First-principles data

TiPtSe₄ in P3̄m1, Ta(Ti) center, substitution level 1/4 by PBE+D3(BJ) → density of states within about 0.4 eV of the Fermi level 0.348 states/eV per atom
HfZr₂Se₆ in R3̄, two-dimensional structure, 3 monolayers by PBE+D3(BJ) → calculated smallest direct gap 1.052 eV
trigonal tellurium(0001), 8.0 Å thick film by LAK → work function 4.9 eV; vs experimental value: Te (hexagonal, P3121): work function = 4.95 eV
C14 Laves phase KAu₂(101̄0) in P6₃/mmc, 5.0 Å thick film by GGA-PBE → work function 3.2 eV